First-principles data

Ga$_2$InAsSb$_2$ (11-20) (space group P3m1, #156), film 6.5 angstroms in thickness
functional: PBE+D4
remark: doubtful: it includes the strain energy of another functional's geometry
specific surface energy: 0.69 J/m²

PtRbCsCl$_6$ (110) (space group F-43m, #216), film 3.7 angstroms in thickness
functional: PBEsol
remark: doubtful: it includes the strain energy of another functional's geometry
specific surface energy: 0.19 J/m²

chalcopyrite copper gallium sulfide, neutral native Ga interstitial, periodic cell with 32 atoms
functional: PBEsol
calculated widest DOS gap near the Fermi level E$_F$: 0.626 eV
calculated HOMO-LUMO gap: 0.000 eV
experiment: undoped CuGaS2 (I-42d): band gap = 2.43 eV

CdAl4 (space group R-3m)
functional: PBE
D(E) averaged from about 0.2 eV below to about 0.2 eV above E$_F$: 0.426 states/eV per atom

aluminum diboride (11-20) (space group P6/mmm, #191), film 9.0 angstroms in thickness
functional: rSCAN
remark: doubtful: it includes the strain energy of another functional's geometry
specific surface energy: 2.16 J/m²

MoWSeTe$_3$ (space group P3m1, #156), substitutional Bi on the Mo site, substituted fraction x = 1/4
functional: PBE
remark: doubtful
total magnetic moment per cell: 0.000 Bohr magnetons
maximum site-projected spin moment: 0.000 Bohr magnetons

B1 sodium fluoride (001), film 4.5 angstroms in thickness
functional: PET-MAD-S 1.6 (machine-learned potential)
specific surface energy: 0.40 J/m²

Cd2Zn8Te3S3Se4 (space group Pm)
functional: PET-OMat-S (machine-learned potential)
Hill shear modulus: 22.90 GPa
VRH-averaged elastic modulus E: 59.68 GPa
highest phonon frequency at q = 0 for the cell used in the calculation: 285.8 cm^-1
energy of mixing ΔE$_{mix}$ (reference states: CdZn$_4$S$_3$Se$_2$ and CdZn$_4$Te$_3$Se$_2$, both in space group Cm): 8.525 meV per atom
ν$_H$: 0.303
polycrystalline longitudinal elastic wave velocity v$_l$: 4.008 km/s

2H-zinc sulfide (10-10), film 6.6 angstroms in thickness
functional: r2SCAN
calculated lowest direct bandgap: 2.904 eV
experiment: bulk ZnS (2H, P63mc): band gap = 3.91 eV (2 K, gap at Gamma)

GeSiO$_4$ (space group Cmmm, #65)
functional: PBEsol
unit-cell edge length a: 6.064 Å
lattice parameter b: 6.130 Å
c lattice constant: 2.782 Å
ρ$_{calc}$: 5.290 g cm⁻³
average nearest-neighbor distance: 1.808 Å
minimum nearest-neighbour distance: 1.797 Å

KFeCl3 (space group Pnma), (001) surface, 7.1 Å film
functional: LDA
net magnetic moment μ: 0.80 μ_B/atom

NiPtGeSi (010) (space group Pmc2$_1$, #26), film 5.9 angstroms in thickness
functional: PBEsol
average nearest-neighbor distance: 2.326 Å
film thickness measured between the outermost atomic centers: 4.595 Å
minimum nearest-neighbour distance: 2.291 Å